Simulation summary

compound  case  theory  remark  result
Ru(10-10) (clean surface)  MoCl5 adsorbed on a full inhibitor layer of aniline (bound by aniline → C6H6N* + ½ H2; 3.3 per nm²), 0.92 nm² surface unit cell, gas-phase pressure of 10 Pa  transition-state theory on optB88-vdW//r2SCAN+rVV10  not checked against measurements; each molecule is taken to wait as the bound ion; its electronic state is in doubt; r2SCAN+rVV10's magnetism here may be an artefact; the adsorbed precursor is ionized, so this holds only at about one per cell; with estimated vibrations  log10 of the equilibrium fractional coverage by the intact molecule at 400 °C, ignoring reactions -0.3
bare TiN(100) slab  reaction Mo(CO)6 → Mo(CO)5* + CO* at a full inhibitor layer of acetylacetone (enol) (bound by Hacac → C5H7O2* + ½ H2; 3.4 per nm²), less one molecule per cell,, surface cell area 1.78 nm²  r2SCAN+rVV10  -  partial charge of the reacting Mo atom at the transition state from Bader analysis 1.40 e; partial charge of the reacting C atom at the transition state from Bader analysis 0.65 e
amorphous HfO2 with 6.7 OH per nm²  reaction HfCl4 → HfCl3* + Cl* at a full inhibitor layer of pinacolborane (bound by HBpin + H* → BC6H12O2* + H2; 3.3 per nm²), 1.19 nm² cell  rev-vdW-DF2//r2SCAN+rVV10  not checked against measurements; one patch of a glass that a learned potential made; the top may be a constrained point on the way into the layer  transition-state energy referenced to the reactants at infinite separation 3.03 eV; TS energy on the inhibited surface relative to that on the uninhibited surface, each at its best site 4.79 eV
dried a-SiO2 with strained, exposed Si sites and 1.4 free OH/nm²  reaction O-H* + Hf(NEtMe)4 → O-Hf(NEtMe)3* + HNEtMe (Hf(NEtMe)4 = tetrakis(ethylmethylamido)hafnium), 1.45 nm² surface unit cell, gas-phase pressure of 10 Pa  transition-state theory on ωB97M-V//r2SCAN+rVV10  r2SCAN+rVV10 missed its lab check on sticking probabilities; no saddle was found; one patch of a glass that a learned potential made; the path is probably at a poor site; the slab has a lower form  lg(r_net / s⁻¹) per site, competing pathways excluded, T = 150 °C -1.4; lg(r_net / s⁻¹) per site, competing pathways excluded, T = 250 °C 2.3; lg(r_net / s⁻¹) per site, competing pathways excluded, T = 350 °C 3.9; lg(r_net / s⁻¹) per site, competing pathways excluded, T = 450 °C 4.0
W(110) (clean surface)  MoCl5 adsorbed on a full inhibitor layer of butanethiol (bound by BuSH → C4H9S* + ½ H2; 6.1 per nm²), surface cell area 1.48 nm²  optB88-vdW//r2SCAN+rVV10  not checked against measurements; the adsorbed precursor is ionized, so this holds only at about one per cell  E_ads of the molecule (negative = bound) -1.51 eV
Cu(111) (clean surface)  tricarbonyl(trimethylenemethane)ruthenium adsorbed on a full inhibitor layer of p-toluidine (bound by toluidine → C7H8N* + ½ H2; 4.0 per nm²), less one molecule per cell,, surface cell area 1.48 nm²  transition-state theory on optB88-vdW//r2SCAN+rVV10  not checked against measurements; with estimated vibrations  activation energy of non-dissociative desorption at 250 °C (Arrhenius) 0.68 eV; log10 of the molecular desorption rate constant in s⁻¹ at 150 °C 9.5; log10 of the molecular desorption rate constant in s⁻¹ at 250 °C 11.1; log10 of the molecular desorption rate constant in s⁻¹ at 350 °C 12.1
amorphous Al2O3 with 7.2 OH per nm², carrying the product of Ru(chd)(CO)3 → Ru(chd)(CO)2* + CO  reaction Ru(chd)(CO)2* + H2 → Ru(chd)(CO)2(H2) (which leaves the surface), 1.11 nm² cell  ωB97M-V//r2SCAN+rVV10  not checked against measurements; one patch of a glass that a learned potential made; the saddle may be that of another motion; the slab has a lower form  ETS − EIS, with the adsorbed state as initial state (IS) 0.76 eV; transition-state energy referenced to the reactants at infinite separation 0.63 eV
hydrogen-passivated Si0.5Ge0.5(100)-(2×1) surface with a single H on every dimer atom  reaction Ge-H* + B2H6 → Ge-B2H5* + H2, surface cell area 1.22 nm²  rev-vdW-DF2//r2SCAN+rVV10  r2SCAN+rVV10 missed its lab check on barriers; one random arrangement of the alloy; other bonds change too  ETS − EIS, with the adsorbed state as initial state (IS) 1.24 eV; transition-state energy referenced to the reactants at infinite separation 1.04 eV